Calculated properties

| Formula | Symmetry | System | Method | Remark | Result |
|---|---|---|---|---|---|
| CaH2O2 | P-3m1 | sheet, 1 layer | PBE+D3(BJ) | - | thickness t measured between outermost atomic centres 4.227 Å; lattice parameter along the a axis 3.605 Å |
| GeSb2Se2Te2 | - | neutral Se vacancy (next to 3 Sb) in a sheet, 28-atom cell | rVV10 | - | thickness t measured between outermost atomic centres 11.02 Å; mean outward displacement of first-shell atoms from the defect site -0.074 Å; largest displacement magnitude among host-lattice atoms 0.191 Å |
| SnGeSe4 | - | In substituting for Ge in a sheet, 16.7% In | PBE | - | thickness t measured between outermost atomic centres 3.274 Å; average bond length at the dopant site (6 nearest neighbors) 2.781 Å; ΔA$_{atom}$/A$_{atom}$ 0.548 % |
| hafnium(IV) telluride (HfTe$_2$) | - | neutral vacancy on the Hf sublattice in a sheet, 36-atom host supercell | PBEsol | - | thickness t measured between outermost atomic centres 3.586 Å; mean outward displacement of first-shell atoms from the defect site -0.039 Å; largest displacement magnitude among host-lattice atoms 0.072 Å |
| gallium monoselenide (GaSe) | - | neutral Ga-on-Se antisite defect in a sheet, 36-atom host supercell | r2SCAN | - | thickness t measured between outermost atomic centres 4.836 Å; mean outward displacement of first-shell atoms from the defect site 0.153 Å; largest displacement magnitude among host-lattice atoms 0.181 Å |
| molybdenum(IV) selenide (MoSe$_2$) | - | Fe-for-Mo substitution in a sheet, with 8.33% iron | PBE | - | thickness t measured between outermost atomic centres 3.360 Å; average bond length at the dopant site (6 nearest neighbors) 2.431 Å; ΔA$_{atom}$/A$_{atom}$ -0.028 % |
| ZrSnSe$_4$ | - | neutral Se-on-Sn antisite defect in a sheet, 36-atom host supercell | PBE | - | thickness t measured between outermost atomic centres 3.362 Å; mean outward displacement of first-shell atoms from the defect site -0.094 Å; largest displacement magnitude among host-lattice atoms 0.176 Å |
| TaMoS$_2$Se$_2$ | - | neutral vacancy on the Ta sublattice in a sheet, 36-atom host supercell | PBE | - | thickness t measured between outermost atomic centres 3.394 Å; mean outward displacement of first-shell atoms from the defect site -0.087 Å; largest displacement magnitude among host-lattice atoms 0.210 Å |
| RbAuS | - | (100) film, ~10 Å thick, outermost Au replaced by Hg | PBEsol | doubtful | thickness t measured between outermost atomic centres 8.685 Å |
| Ga$_2$SeS | - | neutral vacancy on the Ga sublattice (next to 1 Ga, 1 S and 2 Se) in a sheet, 36-atom host supercell | PBE | - | thickness t measured between outermost atomic centres 5.113 Å; mean outward displacement of first-shell atoms from the defect site -0.499 Å; largest displacement magnitude among host-lattice atoms 0.920 Å |
| WMoS$_4$ | - | In-for-Mo substitution in a sheet, biaxial strain ε$_∥$ = +1%, In doping level 25% | PBEsol | - | thickness t measured between outermost atomic centres 3.191 Å; average bond length at the dopant site (6 nearest neighbors) 2.571 Å; ΔA$_{atom}$/A$_{atom}$ 0.000 % |
| Sb4SSe5 | - | neutral Se vacancy (site 2 of 3) in a sheet, 20-atom cell | PBEsol | - | thickness t measured between outermost atomic centres 6.740 Å; mean outward displacement of first-shell atoms from the defect site -0.068 Å; largest displacement magnitude among host-lattice atoms 0.143 Å |
| Ge$_2$Sb$_2$Se$_5$ | - | neutral vacancy on the Se sublattice (next to 3 Ge and 3 Sb) in a sheet, 36-atom host supercell | r2SCAN | - | thickness t measured between outermost atomic centres 13.52 Å; mean outward displacement of first-shell atoms from the defect site -0.043 Å; largest displacement magnitude among host-lattice atoms 0.325 Å |
| Sb$_2$SeTe$_2$ | - | P-for-Se substitution in a sheet, with 25% phosphorus | PBE | - | thickness t measured between outermost atomic centres 7.379 Å; average bond length at the dopant site (3 nearest neighbors) 2.663 Å; ΔA$_{atom}$/A$_{atom}$ -2.160 % |
| Mo3Se2S4 | - | neutral S-on-Se antisite in a sheet, 36-atom cell | PBE | - | thickness t measured between outermost atomic centres 3.457 Å; mean outward displacement of first-shell atoms from the defect site -0.005 Å; largest displacement magnitude among host-lattice atoms 0.048 Å |
| BiSb$_3$S$_3$Te$_3$ | - | neutral S-on-Te antisite defect (site 1 of 3) in a sheet, 20-atom host supercell | r2SCAN | - | thickness t measured between outermost atomic centres 7.048 Å; mean outward displacement of first-shell atoms from the defect site -0.046 Å; largest displacement magnitude among host-lattice atoms 0.107 Å |
| YCI | - | N-for-C substitution in a sheet, with 12.5% nitrogen | r2SCAN | - | thickness t measured between outermost atomic centres 6.967 Å; ⟨d$_{NN}$⟩ at the dopant site 1.352 Å; ΔA$_{atom}$/A$_{atom}$ 0.463 % |
| NbMoS$_3$Se | - | Cl-for-S substitution (site 1 of 3) in a sheet, with 5.56% chlorine | PBE | - | thickness t measured between outermost atomic centres 3.373 Å; average bond length at the dopant site (3 nearest neighbors) 2.538 Å; ΔA$_{atom}$/A$_{atom}$ -0.029 % |
| BiVSe$_4$ | P2/m | sheet, thickness of 2 layers | PBE+D3(BJ) | - | thickness t measured between outermost atomic centres 8.891 Å |
| bismuth triselenide (Bi$_2$Se$_3$) | - | Cl-for-Se substitution (6-fold site) in a sheet, biaxial strain ε$_∥$ = +1%, Cl doping level 8.33% | PBE | - | thickness t measured between outermost atomic centres 6.957 Å; average bond length at the dopant site (6 nearest neighbors) 3.162 Å; ΔA$_{atom}$/A$_{atom}$ 0.000 % |
| AgCu$_3$O$_2$ | - | (0001) film, thickness: approx. 12 Å, indexing: ordered cell, substitution: Se for outermost O | PBE | doubtful | thickness t measured between outermost atomic centres 12.54 Å |
| GeSb$_2$SeTe$_3$ | - | neutral Ge-on-Se antisite defect in a sheet, 28-atom host supercell | PBE | - | thickness t measured between outermost atomic centres 10.77 Å; mean outward displacement of first-shell atoms from the defect site -0.088 Å; largest displacement magnitude among host-lattice atoms 0.114 Å |
| NbS2 | - | neutral S vacancy in a sheet, 36-atom cell | PBE | - | thickness t measured between outermost atomic centres 3.189 Å; mean outward displacement of first-shell atoms from the defect site 0.254 Å; largest displacement magnitude among host-lattice atoms 0.621 Å |
| HfSTe | - | neutral vacancy on the Hf sublattice in a sheet, biaxial strain ε$_∥$ = +2%, cell size 36 atoms | PBE | - | thickness t measured between outermost atomic centres 3.326 Å; mean outward displacement of first-shell atoms from the defect site 0.275 Å; largest displacement magnitude among host-lattice atoms 0.275 Å |